Computed values

Formula & System & Method & Remark & Result \\
\hline
SiH2I2 adsorbed on Si-terminated TaSi2(10-12) precovered with 6.5 I per nm² & 1.53 nm² cell & rev-vdW-DF2 & the surface itself rearranges; an adsorbed state may be short-lived; it may split as it lands; the search may have missed a lower arrangement of the layer & I-Si bond length of the adsorbed species 2.46 angstrom; Si-H bond length of the adsorbed species 1.49 angstrom \\
Si(111), with one F on each top Si atom & etch step Cl2(g) → Cl (on a further Si) + Cl (on a further Si), with the surface's Si-Si and Si-Si parted, and Si-F formed (the first reaction of Cl2 near the Si-Si back bond of (*Si)SiF3; once the site has reacted with 2 F2), 1.15 nm² cell & RPBE//r2SCAN+rVV10 & not checked against measurements; a ligand bridges two atoms, which the equation doesn't show; an adsorbed atom starts beneath the surface & product energy minus the sum of the isolated reactant energies 0.61 eV \\
the reaction SiH3N(CH3)2* → SiH2N(CH3)2* + H* on Si-terminated NbSi2(10-12) precovered with 5.2 I per nm² & 1.53 nm² cell & harmonic transition-state theory on optB88-vdW//rev-vdW-DF2 & the same calculation in rev-vdW-DF2 missed its lab check on clean surfaces' barriers; the surface itself rearranges; the layer rearranges into a higher form than its reference, and a lower one may exist; any barrier to entering the layer is left out; no saddle, as the path falls straight to the products; may be too fast, as any rise to the separated fragments isn't counted & log10 of the reactive sticking coefficient at 300 °C, neglecting site blocking by the layer -1.1 \\
Al(CH$_{3}$)$_{2}$(ads) on NiAl(100) with Al termination & - & rev-vdW-DF2 & - & total net Bader charge summed over the adsorbate atoms -0.43 e; work function change upon adsorption at one adsorbate per 1.0 nm² -0.03 eV; highest-frequency harmonic mode of the adsorbate 3009 cm⁻¹ \\